Calculated properties

| formula | space group | functional | remark | formation energy referenced to the C2/m phases of Ba4Au3 and Ba4Cu3 [meV atom⁻¹] |
|---|---|---|---|---|
| monoclinic Au2Ba4Cu | C2/m, No. 12 | PBEsol | doubtful: the cell and its end members may not have kept one structure | -11.45 |